DFT-HSE06 run on IrNi5 (P-62m), (10-10) surface, 11.3 Å film finished: D(E) averaged from about 0.2 eV below to about 0.2 eV above EF = 0.221 states/eV per atom, DOS spin polarization near EF = 6.90 %, maximum atom-resolved spin moment = 1.308 μ_B
DFT-PBEsol run on tetragonal AlGa4Ir (#140), substitutional Li impurity at the Ga site, 1/16 substitution finished: D(E) averaged from about 0.4 eV below to about 0.4 eV above EF = 0.366 states/eV per atom
PET-OMat-S (machine-learned potential) run on orthorhombic AlNi3TlY (#74) finished: S-wave velocity of the polycrystalline material = 2.509 km/s, θD from elastic constants = 328.0 K
DFT-HSE06 run on rhombohedral Rh2SrZn(11-20) surface (#166), d_slab = 10.9 Å finished: electron work function = 3.65 eV
HISS run on orthorhombic AlBiO4 (#65) (remark: doubtful) finished: calculated maximum bandgap in the neighbourhood of the Fermi energy = 2.373 eV
DFT-PBEsol run on trigonal Co2Ga3 (#164), neutral interstitial Co, 30-atom host supercell finished: D(E) averaged from about 0.4 eV below to about 0.4 eV above EF = 0.699 states/eV per atom
N12 run on rhombohedral BrF2Rb(11-20) surface (#166), d_slab = 9.1 Å finished: electron affinity (EA) = 2.81 eV
DFT-PBEsol run on rhombohedral CSnY2 (#166) finished: θD from elastic constants = 348.4 K